We ran HSE06 ΔSCF on r2SCAN+rVV10 geometries on an O atom (bonded to H and C, and to Si of the surface) of intact adsorbed BuOH on dried amorphous SiO<sub>2</sub> surface with strained, exposed Si and a free OH density of 1.4 nm⁻² (adsorbed at an areal density of 0.69/nm²) (remark: its lab check passed, but had no case like this; one small patch, and a learned potential made the glass; the surface is metastable, as it has a lower form) and found that its E<sub>B</sub>(O 1s) (adsorbate-free surface E<sub>vac</sub> = 0, calibrated to one experimental line) is 541.05 eV and its XPS chemical shift of O 1s from the substrate component is 2.89 eV. We ran HSE06 on r2SCAN geometries on a Zn atom (neighbours O at 1.94, 1.96, 2.11 and 2.18 Å; H at 1.78 Å; nearest metal Ga at 3.00 Å; 1.77 Å from the defect) at an O vacancy holding one H (charge +1; as H on metal; the missing O was bonded to 2 In, 1 Ga and 1 Zn; nearest metals Zn at 1.8 Å, In at 2.0 Å, In at 2.1 Å, Ga at 2.8 Å and Ga at 3.5 Å) in amorphous In-Ga-Zn oxide (In:Ga:Zn = 3:1:2) (remark: such values missed their lab check; a learned potential made the glass) and found that its C_Q (e²qQ/h) of ⁶⁷Zn is -19.5 MHz and its asymmetry parameter of the nuclear quadrupole interaction is 0.53. We ran harmonic transition-state theory on RPBE//rev-vdW-DF2 on the Langmuir–Hinshelwood step acac(a) + N<sub>2</sub>H<sub>4</sub>(a) → Hacac(a) + NH<sub>2</sub>NH(a) over Mo(321) (Hacac: acetylacetone (enol), acac: acetylacetonate) and found that its log₁₀(k<sub>1</sub>/s⁻¹), forward step, per site with θ = 1 for each adsorbed reactant, T = 200 °C is 0.1, its log₁₀(k<sub>1</sub>/s⁻¹), forward step, per site with θ = 1 for each adsorbed reactant, T = 300 °C is 2.3, its log₁₀(k<sub>1</sub>/s⁻¹), forward step, per site with θ = 1 for each adsorbed reactant, T = 400 °C is 3.8 and its 300 °C reverse rate constant per site at unit coverages, log10(k/s⁻¹) is 2.2. When the gas-phase dissociation ZnCl2(thf)⁻ → ZnCl(thf) + Cl⁻ (thf: tetrahydrofuran) is calculated with ωB97M-V//ωB97X-D3(BJ) (remark: not checked against measurements), the dissociation energy at 0 K is 1.66 eV. We ran ωB97M-V//r2SCAN+rVV10 on tricarbonyl(2,3-dimethylbutadiene)ruthenium adsorbed on amorphous HfO2 with 6.7 OH per nm² (associative (non-dissociative) adsorption at 0.84 nm⁻²) (remark: not checked against measurements; one small patch, and a learned potential made the glass) and found that its E<sub>slab</sub>+ads − E<sub>slab</sub> − E<sub>ads</sub>,free is -1.18 eV. When gaseous SiMe(NH2)⁺ (doublet, cation of: amido(methyl)silicon) is calculated with ωB97X-D3(BJ), the zero-point energy E<sub>ZP</sub> is 1.710 eV, the lowest vibrational frequency in the harmonic approximation is 38 cm⁻¹ and the ω<sub>max</sub> (harmonic) is 3637 cm⁻¹. We ran HSE06 on r2SCAN+rVV10 geometries on a free-standing (101) film of 8 cation layers cut from polar orthorhombic (Pca21) ZrO2 (polar axis c, at +3% biaxial strain, bare) (remark: not checked against measurements) and found that its E<sub>bulk</sub>(parent crystal, same strain) − E<sub>bulk</sub>(monoclinic P21/c, unstrained) is 126.2 meV per cation. We ran r²SCAN on antipolar orthorhombic (Pbca) Hf0.5Zr0.5O2 with La on 12.5% of the cation sites and Ta on 12.5% of the cation sites (stress-free, one quasi-random Hf12Zr12La4Ta4O64 cell) (remark: not checked against measurements) and found that its min(a<sub>pc</sub>, b<sub>pc</sub>, c<sub>pc</sub>) is 5.095 Å, its intermediate pseudocubic lattice parameter is 5.150 Å and its maximum pseudocubic lattice parameter is 5.288 Å. We ran r2SCAN+rVV10 with HSE06 band edges on a sulfur-for-antimony substitution (S<sub>Sb</sub>) in B3 aluminum antimonide (remark: such peaks were too low in GaN; this method missed its lab check on levels) and found that its PL band maximum ħω_max for radiative capture of a VBM hole in charge state 0 is 1.40 eV. When Mn on Si's site in Si2ON2 in Cmc21 is calculated with r²SCAN, the N<sub>unpaired</sub> (q = +1) is 2, the N<sub>unpaired</sub> (q = 0) is 3, the N<sub>unpaired</sub> (q = -1) is 4, the N<sub>unpaired</sub> (q = -2) is 5, the μ_Mn in the PAW sphere at defect charge state q = +1 is 1.81 μ_B and the μ_Mn in the PAW sphere at defect charge state q = 0 is 2.69 μ_B. When an O atom (bonded to 3 Ga; 2.70 Å from the defect) at an O vacancy holding one H (charge -1; as H on metal; the missing O was bonded to 3 Ga; nearest metals Ga at 1.6 Å, In at 1.8 Å, Ga at 2.1 Å, Ga at 3.1 Å and Ga at 3.4 Å) in amorphous In-Ga oxide (In:Ga = 1:5) is calculated with HSE06 on r2SCAN geometries (remark: such values missed their lab check; a learned potential made the glass; metals trap two of the electrons, and in HSE06 such forms are almost never as stable as charge +1), the C_Q(¹⁷O) is 4.69 MHz. When an yttrium-for-silicon substitution (Y<sub>Si</sub>) in 4H-silicon carbide (4H polytype, charge 0, spin 1/2, on the quasi-cubic site of Si, about Cs symmetry, nucleus: Si with 4 C at 1.86 to 1.91 Å, 1.88 Å from the atom with the most spin, mean of 3 alike) is calculated with HSE06 (remark: the isotropic part lacks core polarization), the ²⁹Si Fermi contact term is 25.6 MHz and the A<sub>dip</sub>(²⁹Si) (A∥ = A<sub>iso</sub> + 2A_dip) is 0.50 MHz.